Computed values

- monoclinic ordered Hg$_{0.25}$Cd$_{0.75}$Se (C2/m, #12): DFT (r2SCAN) ion-clamped dielectric constant (r²SCAN) 7.81
- orthorhombic Ca1 Ge1 Mg1 (Pnma, #62): DFT (r2SCAN) ion-clamped dielectric constant (r²SCAN) 15.85
- ferroelectric LiNbO$_3$: DFT (r2SCAN) ion-clamped dielectric constant (r²SCAN) 4.94; vs expt.: electronic permittivity 4.5 (single crystal, at 1060 nm, square of refractive index at 1.06 um)
- monoclinic Br1 F2 Li1 (C2/m, #12): DFT (r2SCAN) ion-clamped dielectric constant (r²SCAN) 3.03
- orthorhombic B1 K3 P2 (Immm, #71): DFT (r2SCAN) ion-clamped dielectric constant (r²SCAN) 4.02
- rhombohedral In1 O6 Pb2 Sb1 (R3, #146): DFT (r2SCAN) ion-clamped dielectric constant (r²SCAN) 5.38
- monoclinic Li1 O3 Sb1 (C2/m, #12): DFT (r2SCAN) ion-clamped dielectric constant (r²SCAN) 3.26
- monoclinic Ge1 P1 Sb1 Zn1 (Cc, #9): DFT (r2SCAN) ion-clamped dielectric constant (r²SCAN) 14.30
- monoclinic Cl1 In3 Te4 (Cm, #8): DFT (r2SCAN) ion-clamped dielectric constant (r²SCAN) 7.25
- orthorhombic Ba1 F3 H1 Mg1 (Cmc2$_1$, #36): DFT (r2SCAN) ion-clamped dielectric constant (r²SCAN) 2.54
- tetragonal I1 O1 Y1 (P4/nmm, #129): DFT (r2SCAN) ion-clamped dielectric constant (r²SCAN) 4.46
- skutterudite Sn$_3$Ir$_2$Se$_3$: DFT (r2SCAN) ion-clamped dielectric constant (r²SCAN) 14.42
- tetragonal ordered BaHf$_{0.5}$Zr$_{0.5}$O$_3$ (P4/mmm, #123): DFT (r2SCAN) ion-clamped dielectric constant (r²SCAN) 4.41
- orthorhombic Br3 O1 Ta1 (Immm, #71): DFT (r2SCAN) ion-clamped dielectric constant (r²SCAN) 4.44
- tetragonal Br1 H2 I1 Sr2 (P4/nmm, #129): DFT (r2SCAN) ion-clamped dielectric constant (r²SCAN) 3.85
- orthorhombic As1 O2 (Pnma, #62): DFT (r2SCAN) ion-clamped dielectric constant (r²SCAN) 3.24